When the (2-1-13) surface of Bi2MgSnO6 (bismuth magnesium tin oxide) in R3 is calculated with r2SCAN+rVV10, the surface energy per unit area is 1.17 J m⁻².

We ran DFT (r2SCAN) on the (10-11) surface of LuZnGaO4 in R3m and found that its surface energy per unit area is 1.08 J m⁻².